r²SCAN+rVV10 run on CsAlPo2 (C2/c) finished: hole mass (at 4° from a) = 0.47 m_e, hole mass (at 4° from the normal to the ab plane) = 0.82 m_e, hole mass (along b) = 1.2 m_e
r2SCAN run on CePa8 (I4/mmm) finished: electrons per atom (filled shells, Pa 5f) = 1.6, band centre from the Fermi level (filled shells, Pa 5f) = -1.05 eV